First-principles data

[v2-sregTM] LaIrAs (I4₁md), -3% [100] uniaxial strain: calculated band-gap energy = 0.0 eV; vs measured: unstrained LaIrAs (I41md): band gap 0 eV (a metal, no gap)
[AM05] NaTe₃ (C2/m): calculated band-gap energy = 0.0 eV